Computed values

Compound & Symmetry & Method & Hull distance [meV per atom] & Cohesive energy per atom [eV/atom] & Theoretical density [g/cm^3] & Formation energy E_f calculated with spin–orbit coupling (SOC) [eV/atom] \\
\hline
RbTlTe & Pnma & r2SCAN+rVV10 & 0.0 & 2.69 & 5.90 & -0.771 \\